Computed values

rev-vdW-DF2 run on CH3O adsorbed on the MeCp-precovered Ru(0001) surface (1.9 MeCp/nm²), surface cell area 1.59 nm² finished: d_min(O–Ru), adsorbate O to surface Ru = 2.15 Å, r(C–H) within the adsorbate = 1.10 Å, r(C–O) within the adsorbate = 1.42 Å